Calculated properties

HSE06 on r2SCAN geometries predicts that an O atom (bonded to 2 Ga and 1 Zn; 3.85 Å from the defect) at an O vacancy holding one H (charge -1; as H on metal; the missing O was bonded to 1 In, 1 Ga and 1 Zn; nearest metals Zn at 1.8 Å, In at 2.4 Å, Ga at 2.8 Å, In at 2.9 Å and Zn at 3.0 Å) in reduced-density amorphous InGaZnO<sub>4</sub> (ρ = 5.53 g cm⁻³) (remark: such values missed their lab check; a learned potential made the glass; metals trap two of the electrons, and in HSE06 such forms are almost never as stable as charge +1; includes a lasting rearrangement of the glass) has a nuclear quadrupole coupling constant C_Q of ¹⁷O of 5.48 MHz.